According to r2SCAN with HSE06 band edges, interstitial hydrogen in zinc-blende cadmium sulfide in F-43m (in the growth that favours it most) (remark: further charges may be stable) has a formation energy (charge +1, Fermi level at VBM) of 0.16 eV and a formation energy (charge -1, Fermi level at VBM) of 4.24 eV.
At the r2SCAN with HSE06 band edges level, a vacancy on the magnesium sublattice in MgP$_2$ in P4$_3$2$_1$2 (in the growth that favours it most) (remark: further charges may be stable) shows a formation energy (charge 0, Fermi level at VBM) of 2.66 eV, a formation energy (charge -1, Fermi level at VBM) of 3.49 eV and a formation energy (charge -2, Fermi level at VBM) of 4.80 eV.